1. O interstitial in amorphous In-Ga-Zn-O (In:Ga:Zn = 1:3:2), at a site where it rests at charge 0 as a peroxide ion, with O bonded to Ga at 1.89 Å, In at 2.13 Å, and O bonded to Ga at 1.93 Å, In at 2.55 Å: DFT-HSE06 (remark: a learned potential made the glass; not checked against measurements, and a related check on crystals missed; a single hole may be bound too weakly; one site in one model) effective correlation energy U -1.03 eV
2. an interstitial O2 molecule in amorphous InGaZnO4 (cooled at 3 K/ps), at a site beside a void where it rests at charge 0 as a triplet O2 molecule, with O bonded to Zn at 2.25 Å, and O bonded to In at 2.52 Å: HSE06 (relaxed in HSE06) (remark: a learned potential made the glass; not checked against measurements, and a related check on crystals missed; one site in one model) effective correlation energy U 0.50 eV
3. interstitial molecular O2 in amorphous In-Ga-Zn-O with In:Ga:Zn of 3:2:1, at a site beside a void where it rests at charge 0 as a triplet O2 molecule, with O bonded to no metal, and O bonded to no metal: DD-PBE0 (remark: a learned potential made the glass; not checked against measurements, and a related check on crystals missed; one site in one model) effective correlation energy U 0.67 eV
4. interstitial H near the interface of HfO2/SiO2 on Si0.75Ge0.25(001) strained to Si, 0.5 Å into the Si0.75Ge0.25 from interface 4, the lower (001) face of Si0.75Ge0.25 against SiO2, bonded to 1 Si at charge +1, bonded to 1 Si at charge -1: DFT-HSE06 (remark: one site in one model; this method missed its lab check) U_eff (q = 0) -0.42 eV
5. interstitial O2 in amorphous In-Zn-O (In:Zn = 2:1), at a site beside a void where it rests at charge 0 as a triplet O2 molecule, with O bonded to no metal, and O bonded to no metal: HISS (remark: a learned potential made the glass; not checked against measurements, and a related check on crystals missed; one site in one model) effective correlation energy U 0.19 eV
6. N_O in amorphous In-Ga oxide (In:Ga = 1:1), mean over sites: HSE06 (relaxed in HSE06) (remark: a learned potential made the glass; not checked against measurements, and a related check on crystals missed) effective correlation energy U -0.25 eV
7. nitrogen-on-oxygen substitutional defect in amorphous indium-gallium-zinc oxide (In:Ga:Zn molar ratio of 4:2:3), at an O site originally bonded to Ga at 1.80 Å, Zn at 1.89 Å, In at 2.14 Å: DFT-r2SCAN (remark: a learned potential made the glass; not checked against measurements, and a related check on crystals missed; a single hole may be bound too weakly; one site in one model) effective correlation energy U -0.26 eV
8. V_N near the Al2O3/GaN(0001) interface, 1.5 Å into the GaN from interface 1, the Ga face, (0001), of GaN against Al2O3, at a site bonded to 4 Ga: DFT-HSE06 (remark: one site in one model; not converged with the cell's size; this method missed its lab check) U_eff (q = -1) 1.38 eV, U_eff (q = -2) -0.07 eV
9. interstitial H near the interface of Si3N4 with GaN of either polarity, 1.8 Å into the amorphous Si3N4 from interface 2, the N face, (000-1), of GaN against Si3N4, bonded to 1 N at charge +1, bonded to 1 Si at charge -1: HISS (remark: one site in one model; the H stays a proton, with its electrons on the stack's own atoms; its depth differs with its charge; the same calculation in HSE06 missed its lab check) U_eff (q = 0) -0.77 eV
10. an interstitial O2 molecule in amorphous In-Ga-Zn oxide (In:Ga:Zn = 4:1:1), at a site beside a void where it rests at charge 0 as a triplet O2 molecule, with O bonded to Zn at 2.33 Å, and O bonded to no metal: HSE06 (relaxed in HSE06) (remark: a learned potential made the glass; not checked against measurements, and a related check on crystals missed; one site in one model) effective correlation energy U -0.14 eV
11. a Si vacancy near the interface of SiO2 on 4H-SiC(11-20), 6.8 Å into the 4H-SiC from interface 2, at a site bonded to 4 C: DFT-HSE06 (remark: one site in one model; the defect moves or rebonds away from this site; this method missed its lab check) U_eff (q = +1) 0.70 eV, U_eff (q = 0) 0.07 eV, U_eff (q = -1) 0.33 eV
12. oxygen interstitial close to the amorphous Al2O3/amorphous InGaZnO4 interface, 0.8 Å into the amorphous InGaZnO4 from interface 1, bonded to 1 O at charge +2, bonded to 1 Al + 1 Ga + 1 Zn at charge -2: DFT-r2SCAN (remark: one site in one model; includes a wider rearrangement of the stack; the defect moves or rebonds away from this site; not converged with the cell's size; the same calculation in HSE06 missed its lab check) U_eff (q = 0) -0.17 eV, U_eff (q = -1) -0.29 eV
13. N on O's site in amorphous In-Ga-Zn oxide (In:Ga:Zn = 3:1:1), at an O site originally bonded to Ga at 1.87 Å, In at 2.18 Å, In at 2.25 Å, In at 2.30 Å: HISS (remark: a learned potential made the glass; not checked against measurements, and a related check on crystals missed; a single hole may be bound too weakly; one site in one model) effective correlation energy U 0.08 eV
14. self-trapped holes (a peroxide at charge +2) in amorphous In2O3, mean over sites at the top of the valence band: HSE06 (relaxed in HSE06) (remark: a learned potential made the glass; not checked against measurements, and a related check on crystals missed) effective correlation energy U -0.50 eV
15. nitrogen-on-oxygen substitutional defect in amorphous indium-gallium-zinc oxide (In:Ga:Zn molar ratio of 2:1:3), at an O site originally bonded to In at 2.05 Å, Zn at 2.16 Å, In at 2.28 Å, In at 2.29 Å: HISS (remark: a learned potential made the glass; not checked against measurements, and a related check on crystals missed; a single hole may be bound too weakly; one site in one model) effective correlation energy U -0.07 eV
16. near-interfacial V_O in an amorphous HfO2/In3GaZn2O8 bilayer, both layers amorphous, 0.5 Å into the amorphous In3GaZn2O8 from interface 1, at a site bonded to 1 Ga + 1 Hf + 1 Zn: DFT-r2SCAN (remark: one site in one model; a lower structure may be missing; the same calculation in HSE06 missed its lab check) U_eff (q = +1) -1.12 eV
17. N on O's site in amorphous In-Zn oxide (In:Zn = 5:1), at an O site originally bonded to In at 2.04 Å, In at 2.11 Å, In at 2.15 Å: DFT-r2SCAN (remark: a learned potential made the glass; not checked against measurements, and a related check on crystals missed; a single hole may be bound too weakly; one site in one model; the holes would rather be in the valence band) effective correlation energy U 0.87 eV
18. a Si dangling bond (backed by three N) near the interface of SiO2 on Si3N4 (model 2), 2.4 Å into the amorphous Si3N4 from interface 2: TASK (remark: one site in one model; the same calculation in HSE06 missed its lab check) U_eff (q = 0) 1.71 eV
19. interstitial H near the interface of Al2SiO5 on GaN(0001), 5.1 Å into the GaN from interface 2, the N face, (000-1), of GaN against Al2SiO5, bonded to 1 Ga + 1 N at charge +1, bonded to 3 Ga at charge -1: TASK (remark: one site in one model; the same calculation in HSE06 missed its lab check) U_eff (q = 0) -1.95 eV
20. O interstitial in an amorphous In-Zn mixed oxide (In:Zn = 1:1 by moles of metal), at a site where it rests at charge 0 as a peroxide ion, with O bonded to Zn at 2.02 Å, In at 2.24 Å, and O bonded to In at 2.19 Å, In at 2.32 Å: HISS (remark: a learned potential made the glass; not checked against measurements, and a related check on crystals missed; a single hole may be bound too weakly; one site in one model; includes a lasting rearrangement of the glass) effective correlation energy U -1.38 eV
21. interstitial H near the interface of SiO2 on Si0.75Ge0.25(001) strained to Si, 0.9 Å into the Si0.75Ge0.25 from interface 2, bonded to 2 Si at charge +1, bonded to 1 Si at charge -1: DFT-HSE06 (remark: one site in one model; this method missed its lab check) U_eff (q = 0) -0.34 eV
22. peroxo defect of charge +2 arising from hole self-trapping in noncrystalline Ga-Zn oxide (Ga:Zn molar ratio 5:1), on atoms within a few Å of an O site at the top of the valence band, originally bonded to Ga at 1.90 Å, Ga at 1.90 Å, Zn at 2.07 Å, Ga at 2.29 Å: HSE06 (relaxed in HSE06) (remark: a learned potential made the glass; not checked against measurements, and a related check on crystals missed; one site in one model) effective correlation energy U -0.73 eV
23. N on O's site in amorphous In-Ga oxide (In:Ga = 3:1), at an O site originally bonded to Ga at 1.93 Å, In at 2.14 Å, In at 2.16 Å, In at 2.27 Å: DFT-r2SCAN (remark: a learned potential made the glass; not checked against measurements, and a related check on crystals missed; a single hole may be bound too weakly; one site in one model) effective correlation energy U -0.45 eV
24. interstitial molecular O2 in amorphous In-Ga-Zn-O with In:Ga:Zn of 1:3:6, at a site beside a void where it rests at charge 0 as a triplet O2 molecule, with O bonded to Zn at 2.43 Å, and O bonded to no metal: DD-PBE0 (remark: a learned potential made the glass; not checked against measurements, and a related check on crystals missed; one site in one model) effective correlation energy U 0.60 eV